Calculated properties

Compound, Case, Method, Remark, Result
amorphous In-Ga-Zn-O (In:Ga:Zn = 5:1:6), "Zn atom (bonded to 4 O; 3.50 Å from the defect) at an O vacancy (charge 0; the missing O was bonded to 2 In and 2 Zn; nearest metals Zn at 2.1 Å, In at 2.3 Å, Zn at 2.3 Å, In at 2.5 Å and Zn at 2.9 Å)", r²SCAN, such values missed their lab check; a learned potential made the glass; it may ionize in a larger cell, ⁶⁷Zn quadrupole coupling C_Q (eQV_zz/h) 23.7 MHz; quadrupolar asymmetry parameter η_Q 0.63
melt-quenched amorphous InGaZnO4 (quench rate 3 K/ps), "Zn atom (bonded to 4 O at 1.94 to 2.01 Å), defect-free quenched configuration #3", r²SCAN with semicore states, such values missed their lab check; a learned potential made the glass, ⁶⁷Zn quadrupole coupling C_Q (eQV_zz/h) 15.4 MHz
a-In-Zn-O (cation ratio In:Zn = 1:3), "Zn atom (bonded to 4 O; 2.91 Å from the defect) at interstitial H (charge -1; as a hydroxyl; nearest metals Zn at 2.6 Å, In at 2.7 Å, In at 2.8 Å, Zn at 2.9 Å and Zn at 2.9 Å)", LAK on r²SCAN geometries, "such values missed their lab check; a learned potential made the glass; it may ionize in a larger cell; metals trap two of the electrons, and in HSE06 such forms are almost never as stable as charge +1", ⁶⁷Zn quadrupole coupling C_Q (eQV_zz/h) -18.0 MHz
amorphous Ga-Zn oxide (Ga:Zn = 1:2), "Zn atom (bonded to 4 O at 1.96 to 2.03 Å), defect-free, quenched sample 2", LAK on r²SCAN geometries, such values missed their lab check; a learned potential made the glass, ⁶⁷Zn quadrupole coupling C_Q (eQV_zz/h) -14.5 MHz
a-In-Zn-O (cation ratio In:Zn = 1:5), "Zn atom (bonded to 4 O; 3.66 Å from the defect) at an O vacancy holding one H (charge +1; as H on metal; the missing O was bonded to 4 Zn; nearest metals Zn at 2.0 Å, Zn at 2.1 Å, Zn at 2.2 Å, Zn at 2.6 Å and Zn at 3.6 Å)", r²SCAN, such values missed their lab check; a learned potential made the glass; includes a lasting rearrangement of the glass, ⁶⁷Zn quadrupole coupling C_Q (eQV_zz/h) 23.9 MHz; quadrupolar asymmetry parameter η_Q 0.59
amorphous In-Ga-Zn oxide (In:Ga:Zn = 5:1:3), "Zn atom (bonded to 5 O; to 4 O without the defect; 2.86 Å from the defect) at interstitial H (charge -1; as a hydroxyl; nearest metals Zn at 2.7 Å, In at 2.8 Å, In at 2.8 Å, In at 2.8 Å and Zn at 2.9 Å)", r²SCAN, "such values missed their lab check; a learned potential made the glass; it may ionize in a larger cell; metals trap two of the electrons, and in HSE06 such forms are almost never as stable as charge +1; includes a lasting rearrangement of the glass", ⁶⁷Zn quadrupole coupling C_Q (eQV_zz/h) -11.7 MHz; quadrupolar asymmetry parameter η_Q 0.21
amorphous In-Ga-Zn-O (In:Ga:Zn = 1:3:2), "Zn atom (with a share of the trapped electrons; neighbours O at 1.96, 2.00 and 2.04 Å; nearest metal Ga at 2.46 Å; 1.52 Å from the defect) at an O vacancy (charge 0; the missing O was bonded to 1 In, 1 Ga and 2 Zn; nearest metals Ga at 1.5 Å, Zn at 1.5 Å, Zn at 2.3 Å, In at 2.7 Å and Ga at 3.4 Å)", HSE06 on r²SCAN geometries, "such values missed their lab check; a learned potential made the glass; the sign means little, as η is near 1", ⁶⁷Zn quadrupole coupling C_Q (eQV_zz/h) -13.4 MHz; quadrupolar asymmetry parameter η_Q 0.93
a-Ga-Zn-O (cation ratio Ga:Zn = 1:5), "Zn atom (bonded to 4 O; 3.19 Å from the defect) at an O vacancy (charge +2; the missing O was bonded to 1 Ga and 3 Zn; nearest metals Zn at 2.3 Å, Zn at 2.4 Å, Ga at 2.7 Å, Zn at 2.7 Å and Zn at 3.2 Å)", r²SCAN, such values missed their lab check; a learned potential made the glass, ⁶⁷Zn quadrupole coupling C_Q (eQV_zz/h) -11.2 MHz; quadrupolar asymmetry parameter η_Q 0.23
amorphous In-Ga-Zn-O (In:Ga:Zn = 1:1:2), "Zn atom (bonded to 4 O; 3.95 Å from the defect) at an O vacancy (charge 0; the missing O was bonded to 1 In, 1 Ga and 2 Zn; nearest metals Zn at 1.6 Å, In at 1.9 Å, Zn at 2.3 Å, Ga at 2.5 Å and Zn at 3.2 Å)", LAK on r²SCAN geometries, such values missed their lab check; a learned potential made the glass; it may ionize in a larger cell; includes a lasting rearrangement of the glass, ⁶⁷Zn quadrupole coupling C_Q (eQV_zz/h) 34.6 MHz
amorphous In-Ga-Zn oxide (In:Ga:Zn = 3:1:2), "Zn atom (bonded to 4 O at 1.93 to 2.06 Å), defect-free, quenched sample 3", LAK on r²SCAN geometries, such values missed their lab check; a learned potential made the glass, ⁶⁷Zn quadrupole coupling C_Q (eQV_zz/h) 29.3 MHz
amorphous In-Ga-Zn-O (In:Ga:Zn = 2:1:1), "Zn atom (bonded to 4 O at 1.91 to 2.13 Å), defect-free quenched configuration #5", HSE06 on r²SCAN geometries, such values missed their lab check; a learned potential made the glass, ⁶⁷Zn quadrupole coupling C_Q (eQV_zz/h) 28.7 MHz
amorphous In-Ga-Zn-O (In:Ga:Zn = 4:2:3), "Zn atom (bonded to 3 O and 1 H; to 4 O without the defect; 2.13 Å from the defect) at an O vacancy holding one H (charge -1; as H on metal; the missing O was bonded to 1 In, 1 Ga and 1 Zn; nearest metals Zn at 1.8 Å, In at 1.8 Å, In at 2.8 Å, In at 2.9 Å and Ga at 3.1 Å)", HSE06 on r²SCAN geometries, "such values missed their lab check; a learned potential made the glass; metals trap two of the electrons, and in HSE06 such forms are almost never as stable as charge +1", ⁶⁷Zn quadrupole coupling C_Q (eQV_zz/h) -48.7 MHz
a-Ga-Zn-O (cation ratio Ga:Zn = 1:1), "Zn atom (bonded to 5 O; 3.76 Å from the defect) at interstitial H (charge -1; as H on metal; nearest metals Ga at 1.6 Å, Zn at 2.4 Å, Ga at 3.0 Å, Ga at 3.2 Å and Zn at 3.3 Å)", r²SCAN, such values missed their lab check; a learned potential made the glass; usually not the lowest form at this charge, ⁶⁷Zn quadrupole coupling C_Q (eQV_zz/h) 25.5 MHz; quadrupolar asymmetry parameter η_Q 0.51
amorphous In-Ga-Zn-O (In:Ga:Zn = 2:2:1), "Zn atom (bonded to 4 O at 1.89 to 1.99 Å), defect-free quenched configuration #6", r²SCAN with semicore states, "such values missed their lab check; a learned potential made the glass; the sign means little, as η is near 1", ⁶⁷Zn quadrupole coupling C_Q (eQV_zz/h) -12.7 MHz
amorphous In-Ga-Zn oxide (In:Ga:Zn = 2:1:3), "Zn atom (bonded to 4 O at 1.96 to 2.08 Å), defect-free, quenched sample 1", LAK on r²SCAN geometries, "such values missed their lab check; a learned potential made the glass; the sign means little, as η is near 1", ⁶⁷Zn quadrupole coupling C_Q (eQV_zz/h) 18.8 MHz
amorphous In-Ga-Zn-O (In:Ga:Zn = 2:3:1), "Zn atom (bonded to 4 O; 3.48 Å from the defect) at an O vacancy (charge +2; the missing O was bonded to 1 In and 2 Ga; nearest metals Ga at 2.2 Å, In at 2.3 Å, Ga at 2.4 Å, Ga at 3.4 Å and Zn at 3.5 Å)", HSE06 on r²SCAN geometries, such values missed their lab check; a learned potential made the glass, ⁶⁷Zn quadrupole coupling C_Q (eQV_zz/h) 29.3 MHz
amorphous In-Ga-Zn-O (In:Ga:Zn = 1:3:6), "Zn atom (bonded to 5 O; 3.55 Å from the defect) at an O vacancy (charge 0; the missing O was bonded to 1 In, 2 Ga and 1 Zn; nearest metals Ga at 1.6 Å, Ga at 1.7 Å, Zn at 1.8 Å, In at 2.8 Å and Ga at 3.2 Å)", r²SCAN, such values missed their lab check; a learned potential made the glass, ⁶⁷Zn quadrupole coupling C_Q (eQV_zz/h) 23.9 MHz; quadrupolar asymmetry parameter η_Q 0.52
amorphous In-Ga-Zn oxide (In:Ga:Zn = 1:1:4), "Zn atom (bonded to 4 O; 3.77 Å from the defect) at an O vacancy holding two H (charge 0; as two H on metals; the missing O was bonded to 2 Ga and 1 Zn; nearest metals Zn at 1.9 Å, Ga at 1.9 Å, Ga at 2.1 Å, Ga at 3.0 Å and Ga at 3.1 Å)", LAK on r²SCAN geometries, such values missed their lab check; a learned potential made the glass; includes a lasting rearrangement of the glass, ⁶⁷Zn quadrupole coupling C_Q (eQV_zz/h) 26.8 MHz
a-In-Zn-O (cation ratio In:Zn = 1:2), "Zn atom (bonded to 4 O at 1.94 to 2.07 Å), defect-free quenched configuration #1", LAK on r²SCAN geometries, such values missed their lab check; a learned potential made the glass, ⁶⁷Zn quadrupole coupling C_Q (eQV_zz/h) 20.6 MHz
amorphous In-Ga-Zn oxide (In:Ga:Zn = 1:2:1), "Zn atom (bonded to 4 O; 2.75 Å from the defect) at an O vacancy (charge 0; the missing O was bonded to 3 Ga; nearest metals Ga at 1.6 Å, Ga at 1.8 Å, Ga at 2.4 Å, Zn at 2.7 Å and Ga at 3.5 Å)", r²SCAN, such values missed their lab check; a learned potential made the glass, ⁶⁷Zn quadrupole coupling C_Q (eQV_zz/h) 32.8 MHz; quadrupolar asymmetry parameter η_Q 0.60